Simulation summary

Within ωB97X-D3(BJ), gaseous CH2Br (name: bromomethyl radical) is found to have a distance from the carbon centre to a ligand hydrogen atom of 1.078 Å, a d(C–Br) of 1.841 Å, a Br–C–H valence angle of 118 degrees and an angle H-C-H of 124 degrees.
the gas-phase ion-pair formation e⁻ + GaMeCl2 → GaCl2⁻ + CH3⁺ + e⁻ was studied in r²SCAN-D4//ωB97X-D3(BJ) (remark: not checked against measurements), where its thermodynamic threshold (T = 0 K) equals 10.17 eV.
Within scalar-relativistic MP2, an isolated pair of neutral Br and Sb atoms (lowest electronic state found, classical scattering by the repulsive part of the potential, by centre-of-mass energy) (remark: not checked against measurements) is found to have a momentum-transport cross section for collisions at 100 eV of 5.12 Å², a momentum-transport cross section for collisions at 300 eV of 3.19 Å², a momentum-transport cross section for collisions at 1000 eV of 1.78 Å² and a momentum-transport cross section for collisions at 3000 eV of 0.925 Å².
Within transition-state theory on optB88-vdW//r²SCAN+rVV10 (no better than guessing on published processes), the initial uptake of MoOCl4 after the inhibitor butylphosphonic acid (100 Pa; a full layer wherever it stays) on bare TiN(100) versus amorphous SiO2 with 4.1 OH per nm² (precursor at 10 Pa) (remark: r2SCAN+rVV10 missed its lab check on sticking probabilities; first steps on ideal surfaces, not a film's selectivity; one patch of a glass that a learned potential made; the slab has a lower form; this approach missed its lab check on selectivity; uptake on SiO2 is rough; uptake on TiN(100) is rough) is found to have a log₁₀ of the uptake selectivity ratio, TiN(100) over SiO2, at 250 °C of -48.7, a log₁₀ of the uptake selectivity ratio, TiN(100) over SiO2, at 400 °C of -38.3 and a log₁₀ of the uptake selectivity ratio, TiN(100) over SiO2, at 550 °C of -31.6.
Within r²SCAN-D4//ωB97X-D3(BJ), gaseous HfCpH (name: (cyclopentadienyl)hydridohafnium) (remark: a ground state's spin is unsure; a structure keeps a stray imaginary mode) is found to have a singlet–triplet electronic energy gap (E_T − E_S) of -0.05 eV.
gaseous Ni(CO)2(SMe2)⁺ (doublet, cation of: dicarbonyl(dimethyl sulfide)nickel) was studied in ωB97X-D3(BJ), where its distance from the nickel centre to a ligand carbon atom equals 1.938 Å, its d(Ni–S) equals 2.261 Å, its angle C-Ni-C equals 103 degrees, its smallest C–Ni–S bond angle equals 108 degrees and its maximum bond angle θ(C-Ni-S) equals 149 degrees.
gaseous RhH(CO) (name: carbonylhydridorhodium) was studied in ωB97M-V//ωB97X-D3(BJ), where its Rh-centred 5s character of the orbital holding the additional electron in the structurally relaxed anion equals 49 %, its Rh-centred 4d character of the orbital holding the additional electron in the structurally relaxed anion equals 43 %, its H-centred 1s character of the orbital holding the additional electron in the structurally relaxed anion equals 5 % and its root-mean-square (RMS) radius of the orbital occupied by the extra electron in the geometry-optimized anion equals 1.7 Å.
Within r²SCAN-D4//ωB97X-D3(BJ), the ionizing electron–molecule collision e + Au(PH3) → PH3 + Au⁺ + 2e in the gas phase (remark: not checked against measurements) is found to have a thermodynamic threshold (T = 0 K) of 10.78 eV.